Crystal	Symmetry	Case	Theory	Remark	Result
triclinic Na4O(CO3)	#1	-	r2SCAN	-	field gradient Vzz (C) 3.05 ×10²¹ V/m²; field gradient's asymmetry (C) 0.09
Ca2GaTaO6	P21/c	-	r2SCAN	-	electrons per atom (filled shells, Ga 4s) 0.5; band centre from the valence band top (filled shells, Ga 4s) -5.80 eV; electrons per atom (filled shells, Ga 4p) 0.7; band centre from the valence band top (filled shells, Ga 4p) -3.59 eV; electrons per atom (filled shells, Ta 5d) 2.4; band centre from the valence band top (filled shells, Ta 5d) -3.26 eV
rhombohedral CeOF (cerium oxyfluoride)	#166	-	r²SCAN+U	-	magnetisation 0.25 T
BaCaCrF7	P2/c	-	r²SCAN+U	-	magnetisation 0.25 T
triclinic C16H14F3NO3	#2	-	r²SCAN+rVV10	-	nearest neighbours (C–H) 1.08 Å; nearest neighbours (C–F) 1.33 Å; nearest neighbours (C–O) 1.34 Å; nearest neighbours (C–C) 1.36 Å; nearest neighbours (O–N) 1.43 Å
tetragonal MgMn2Au4Al	#123	-	r2SCAN	-	elastic constant (C11) 186 GPa; elastic constant (C12) 61.9 GPa; elastic constant (C13) 107 GPa; elastic constant (C33) 131 GPa; elastic constant (C44) 65.5 GPa; elastic constant (C66) 11.0 GPa
monoclinic SrNbF6	#5	-	HSE06	-	calculated least direct gap 2.47 eV
rhombohedral RbIn2NpCl6	#146	-	r²SCAN+U	-	field gradient Vzz (Rb) 2.77 ×10²¹ V/m²; field gradient's asymmetry (Rb) 0.00; quadrupole coupling size (Rb) 8.94 MHz; highest NQR line (Rb) 4.47 MHz
Cu2CdSnTe3Se	Cm	-	HSE06	-	calculated band gap 0.65 eV
orthorhombic Na2Si2Se5	#63	-	r²SCAN+rVV10	-	hole mass (along c) 0.59 m_e; hole mass (along a) 2.4 m_e; hole mass (along b) 3.5 m_e
orthorhombic Eu2In	#62	-	r2SCAN	metallic, and in good metals electrons carry most of the heat	bulk over shear modulus 1.91; longitudinal sound speed 2.52 km/s; transverse sound speed 1.40 km/s; mean sound speed 1.56 km/s; Debye temperature 144 K; minimum lattice thermal conductivity 0.28 W/(m K)
monoclinic La8Rh2C	#12	-	r2SCAN	-	volume 31.0 Å³ per atom
monoclinic CaLaPuN3	#11	-	r2SCAN	-	quadrupole coupling size (La) 39.8 MHz; highest NQR line (La) 8.45 MHz
orthorhombic La7Pt2Au2	#44	-	r2SCAN	-	states at the Fermi level per eV per atom of its element (La 5d) 1.07; states at the Fermi level per eV per atom of its element (La 4f) 0.11; states at the Fermi level per eV per atom of its element (Pt 5d) 0.15; states at the Fermi level per eV per atom of its element (Au 5d) 0.070
tetragonal Ca2Pt3AgGe4	#115	-	r2SCAN	-	mean Bader basin volume (Ca) 13.9 Å³; mean Bader basin volume (Pt) 25.1 Å³; mean Bader basin volume (Ag) 19.5 Å³; mean Bader basin volume (Ge) 17.2 Å³
La3Ag2Al4	C2/m	-	r2SCAN	-	shear modulus 38.0 GPa; Young's modulus 94.8 GPa; Poisson ratio 0.25; density 5.59 g/cm³; hydrostatic bulk modulus 60.4 GPa; universal anisotropy index 0.43
FeCuSb4	P2/m	-	r2SCAN	-	sizes of spin moments (with spin-orbit coupling, Fe) 1.95 μB
triclinic Mn3Sb4(N2H4)2(OH)2S8	#2	-	r²SCAN+rVV10	-	electrons per atom (filled shells, Mn 3d) 5.2; band centre from the valence band top (filled shells, Mn 3d) -2.36 eV; electrons per atom (filled shells, Sb 5s) 1.8; band centre from the valence band top (filled shells, Sb 5s) -8.79 eV; electrons per atom (filled shells, Sb 5p) 2.1; band centre from the valence band top (filled shells, Sb 5p) -3.76 eV
monoclinic ZnMnO(PO4)	#15	-	r²SCAN+U	-	energy above hull 25 meV/atom; density 4.25 g/cm³
monoclinic La2IrAgAl	#11	-	r2SCAN	-	calculated band gap 0.00 eV
Na4Ga3Si3O12Cl	P-43n	-	r2SCAN	-	energy above hull 0.0 meV/atom; cohesive energy 5.20 eV/atom; density 2.85 g/cm³
TiO	Cm	-	HSE06	-	sizes of the largest moments within atomic spheres (Ti) 0.88 μB
monoclinic Y5HfP6	#12	-	r2SCAN	-	mean Bader charge (Y) 1.82 e; mean Bader charge (Hf) 1.96 e; mean Bader charge (P) -1.85 e
monoclinic Cu3Au2	#12	-	r2SCAN	-	reflectance (450 nm) 53 %; reflectance (550 nm) 63 %; reflectance (633 nm) 69 %; reflectance (650 nm) 70 %
trigonal Cs2PbMnBr6	#164	-	r²SCAN+U+rVV10	-	largest spin moment within a sphere 4.57 μB
orthorhombic La3InSn4	#42	119Sn nuclear gamma resonance (NGR) spectrum	r2SCAN	-	mean isomer shift against CaSnO3 or SnO2 2.11 mm/s
rhombohedral BaNiRh2	#166	-	r2SCAN	-	nearest neighbours (Ni–Rh) 2.51 Å; nearest neighbours (Ba–Rh) 3.00 Å
rhombohedral Co2Sn3	#167	-	r2SCAN	-	nearest neighbours (Co–Sn) 2.53 Å
TlZn3GaO6	R3m	-	r²SCAN+SOC	-	valence spin splitting 0.00 meV; conduction spin splitting 0.00 meV
tetragonal Sc2CoCuC	#123	-	r2SCAN	-	unscreened plasma energy of free electrons 2.99 eV; lowest plasmon 14.45 eV; sunlight absorbed by an opaque piece 49 %; daylight through a 10 nm film 31 %; width of hyperbolic range 0.00 eV; mean interband ε2 from 800 to 2500 nm 27
hexagonal BaSr2Ga2Al3	#194	-	r2SCAN	-	permittivity at 633 nm (ε1) 1.1; permittivity at 633 nm (ε2) 23
orthorhombic Gd3GaS6	#36	-	r2SCAN	-	nearest neighbours (Ga–S) 2.27 Å; nearest neighbours (Gd–S) 2.70 Å